{"formula": "bare non-crystalline InGaZnO₄", "case": "surface Ga atom (bonded to 3 O, and to N of the adsorbate; 1.0 Å below the adsorbate-free surface's top heavy atom) beside reacted Ta(NMe2)5 (split into C8H24N4Ta (on Ga and O) and C2H6N (on Ga)), adsorbed at a surface density of 0.86 × 10¹⁴ per cm²", "xc": "r2SCAN ΔSCF on r2SCAN+rVV10 geometries", "remark": "its lab check passed, but had no case like this; one small patch, and a learned potential made the glass; its calibration, in a metal, may not carry over; other products may be lower", "core-level Ga 2p3/2 binding energy (from the vacuum level of the adsorbate-free surface, calibrated to one measured line) [eV]": 1123.36}
{"formula": "bare GaAs(110)", "case": "surface Ga atom (bonded to 3 As; 0.7 Å below the surface's top heavy atom; one of 6 alike)", "xc": "PBEsol ΔSCF on r2SCAN+rVV10 geometries", "remark": "its calibration, in a metal, may not carry over", "core-level Ga 2p3/2 binding energy (from the vacuum level, calibrated to one measured line) [eV]": 1121.93}
{"formula": "GaN(10-10) (clean surface)", "case": "surface Ga atom (bonded to 3 N, and to Cl of the adsorbate; level with the adsorbate-free surface's top heavy atom) beside reacted SiH2Cl2 (split into ClH2Si (on Ga and N) and Cl (on Ga)), adsorbed at a surface density of 1.01 × 10¹⁴ per cm²", "xc": "PBEsol ΔSCF on r2SCAN+rVV10 geometries", "remark": "its lab check passed, but had no case like this; its calibration, in a metal, may not carry over; other products may be lower", "core-level Ga 2p3/2 binding energy (from the vacuum level of the adsorbate-free surface, calibrated to one measured line) [eV]": 1122.35}
{"formula": "bare (010) β-Ga₂O₃", "case": "surface Ga atom (bonded to 3 O, and to O of the adsorbate; 0.1 Å below the adsorbate-free surface's top heavy atom) beside the adsorbed product of the step MoO2Cl2 → MoO2Cl* + Cl*, adsorbed at a surface density of 0.73 × 10¹⁴ per cm²", "xc": "PBEsol ΔSCF on r2SCAN+rVV10 geometries", "remark": "its lab check passed, but had no case like this; the surface is metastable, as it has a lower form; its calibration, in a metal, may not carry over; the product may have lower forms", "core-level Ga 2p3/2 binding energy (from the vacuum level of the adsorbate-free surface, calibrated to one measured line) [eV]": 1122.79}